{"compound": "CaFeSi4O10", "space_group": "P4/ncc, #130", "method": "r2SCAN+U", "total magnetic moment per atom [μB/atom]": 0.25}
{"compound": "AgUBr5", "space_group": "C2/c, #15", "method": "r2SCAN+rVV10", "total magnetic moment per atom [μB/atom]": 0.29}
{"compound": "Y3RhO", "space_group": "Cmcm, #63", "method": "r2SCAN", "total magnetic moment per atom [μB/atom]": 0.06}
{"compound": "Mg2FeNb2O8", "space_group": "C2/c, #15", "method": "r2SCAN+U", "total magnetic moment per atom [μB/atom]": 0.31}
{"compound": "Cs2MgPu2S6", "space_group": "C2/m", "method": "r2SCAN+rVV10", "total magnetic moment per atom [μB/atom]": 0.73}
{"compound": "VMoPt6", "space_group": "C2/m, #12", "method": "r2SCAN", "total magnetic moment per atom [μB/atom]": 0.00}
{"compound": "K2Pu3O8(TeO3)2", "space_group": "P-1, #2", "method": "r2SCAN", "total magnetic moment per atom [μB/atom]": 0.29}
{"compound": "RbCuIrCl6", "space_group": "C2, #5", "method": "r2SCAN+rVV10", "total magnetic moment per atom [μB/atom]": 0.11}
{"compound": "Li2NpMo2O10", "space_group": "P-1, #2", "method": "r2SCAN", "total magnetic moment per atom [μB/atom]": 0.07}
{"compound": "CaLaY", "space_group": "P4/nmm, #129", "method": "r2SCAN", "total magnetic moment per atom [μB/atom]": 0.00}
{"compound": "Ti3Cu4Al2", "space_group": "P-3m1, #164", "method": "r2SCAN", "total magnetic moment per atom [μB/atom]": 0.00}
{"compound": "Ti3CrIr2", "space_group": "Cmmm, #65", "method": "r2SCAN", "total magnetic moment per atom [μB/atom]": 0.00}
{"compound": "C12H24Br8Fe2N24Zn", "space_group": "P-3, #147", "method": "r2SCAN+rVV10", "total magnetic moment per atom [μB/atom]": 0.00}
{"compound": "Co2F5", "space_group": "Cc, #9", "method": "r2SCAN+U", "total magnetic moment per atom [μB/atom]": 0.00}
{"compound": "BaAlOsO6", "space_group": "P312, #149", "method": "r2SCAN", "total magnetic moment per atom [μB/atom]": 0.00}
{"compound": "Ca2FeAgN", "space_group": "P4/mmm, #123", "method": "r2SCAN", "total magnetic moment per atom [μB/atom]": 0.00}